With rSCAN, we obtain for 2H-carborundum (10$\bar{1}$0) in P6$_3$mc, hexagonal (d$_{slab}$ = 13.4 Å, hydrogen termination) an ionization energy of 5.2 eV.

With DFT-r2SCAN, we obtain for Fe replacing Ni in NiCuZn$_2$ in Pmmm, orthorhombic (-2.4% biaxial strain in the (010) plane ({001} in the parent tetragonal cell), 1/8 doping) a near-Fermi-level density of states (DOS, window half-width ≈ 0.4 eV) of 0.375 states/eV per atom, a spin polarisation in the vicinity of the Fermi level of -5.16 %, a total magnetization of the cell of 2.328 μB and a highest spin moment of any atom of 2.753 μB.

Calculations on the (0001) surface of hcp Ag in P63/mmc (7.1 Å film) with DFT-PBEsol yield an average nearest-neighbor distance ⟨d$_{NN}$⟩ of 2.850 Å, a slab thickness between the outermost nuclei of 4.642 Å and a shortest interatomic contact of 2.850 Å.

With HSE06@PBE, we obtain for the (100) surface plane of Ag$_3$PS$_4$ (silver orthothiophosphate) in Pmn2$_1$, orthorhombic (3.8 Å thick film) an ionization energy of 6.0 eV.

With rSCAN, we obtain for TaWS$_2$Se$_2$ in P3m1, trigonal a near-Fermi-level density of states (DOS, window half-width ≈ 0.4 eV) of 0.342 states/eV per atom.

With DFT-PBEsol, we obtain for Zr replacing Nb in NbWC in P4/nmm, tetragonal (substitution level 1/8) a near-Fermi-level density of states (DOS, window half-width ≈ 0.4 eV) of 0.450 states/eV per atom.

Calculations on CuPt-ordered Ga$_2$PAs in R3m, rhombohedral with HSEsol yield a calculated min. direct gap of 1.825 eV. As measured, GaP0.5As0.5 (alloy, F-43m) has a smallest direct gap of 2.04 eV (polycrystal, 1e+17 carriers per cm³, 300 K, electroreflectance).

With DFT-PBE, we obtain for Cl replacing O in rutile-type ruthenia (substitution level 1/16) a near-Fermi-level density of states (DOS, window half-width ≈ 0.4 eV) of 0.617 states/eV per atom.

With vdW-DF-cx, we obtain for TiGe$_2$O$_6$ in C222, orthorhombic (remark: doubtful) a reciprocal of the direction-averaged inverse hole effective mass of 3.304 m0.

Calculations on Sc$_2$InAlGaN$_5$ in Cm, monoclinic with vdW-DF-cx yield a reciprocal of the direction-averaged inverse hole effective mass of 0.485 m0.

Calculations on Ga$_2$Al$_3$P$_2$As$_3$ (010) in Cm, monoclinic (7.9 Å thick film) with PET-OMat-S (machine-learned potential) yield a specific surface energy of 0.7 J/m².

With DFT-PBE, we obtain for the (100) surface of alpha-ZrSi in Pnma (6.9 Å film) (remark: doubtful: it includes the strain energy of another functional's geometry) a specific surface energy of 2.3 J/m².

Calculations on Li$_2$CuMo$_2$O$_8$ in P$\bar{1}$, triclinic with DFT-PBE yield a longitudinal wave speed c$_L$ in a polycrystal of 4.705 km s⁻¹, a S-wave velocity of the polycrystalline material of 2.816 km s⁻¹ and an elastic Debye temperature θ$_D$ of 411.8 K.

Calculations on the Cs2TiPCl (11-20) surface in P-6m2, hexagonal (8.5-Å-thick slab) with DFT-PBEsol yield a specific surface energy of -0.1 J/m².

With PW91, we obtain for a film, in (001) orientation, of Ni$_2$Cu$_3$ (parent-cubic {110} orientation, with a thickness of about 13 Å) (remark: doubtful) a vacuum work function of 4.6 eV.

Calculations on the neutral O interstitial in WC-type niobium(III) nitride in P$\bar{6}$m2, hexagonal (36-site supercell, μ_Nb at the Nb-rich limit) with DFT-r2SCAN yield an E$_f$ of 0.2 eV.